First-principles data

compound  theory  result
B substituting for Si in atomic layer 1 (site 1, coordinated by 1 Ti, 1 Ge and 3 Si) in sample 18 of an amorphous Ti$_{0.50}$(Si,Ge)0.50 contact on Si$_{0.5}$Ge$_{0.5}$  HSE06 + spin-orbit coupling  segregation energy relative to the bulk -0.855 eV; ΔSBH for electrons 0.186 eV
Mo Σ9(114) grain boundary  PET-MAD (a learned potential)  grain-boundary energy γ$_{GB}$ 1.85 J/m2; GB excess volume 0.221 Å